DFT results

Formula & Symmetry & Functional & Result \\
\hline
Si: the Si(001) surface with 3 Ge and 2 H added, and 1 Si removed, structure 754a42 & - & our DFT code (PBEsol) & energy change from the start -0.02 eV \\
Nb3Ni20B6 & Fm-3m & r²SCAN & mass density 8.70 g/cm3; decomposition energy (negative if stable) -12 meV atom⁻¹; cohesive energy E_c 5.51 eV atom⁻¹; density of states at the Fermi level 0.67 per eV per atom \\
0.92 µm, 1×10¹⁵ cm⁻³ doped Ga2AsP layer & - & VASP (mBJ) & reverse breakdown voltage V_BR 43.7 V; electron drift velocity at the onset of breakdown 0.570 10⁷ cm/s; field strength for a hole impact ionisation rate of 10⁴ per cm 0.468 MV/cm \\
Pb2BrF3 & P-3m1 & HSE06 & theoretical direct band gap 5.03 eV \\